Calculated properties

Within HSE06, bismuth incorporated on the silicon sublattice in beta-silicon nitride [P63/m, hexagonal] (charge -2, spin 1/2, about Cs symmetry, nucleus: Bi with 4 N at 2.17 to 2.55 Å, part of the defect and with the most spin) (remark: the isotropic part lacks core polarization) is found to have a ²⁰⁹Bi hyperfine tensor eigenvalue smallest in magnitude of -188 MHz, a bismuth-209 hyperfine principal value, middle by magnitude of -2207 MHz and a ²⁰⁹Bi hyperfine tensor eigenvalue largest in magnitude of -2260 MHz.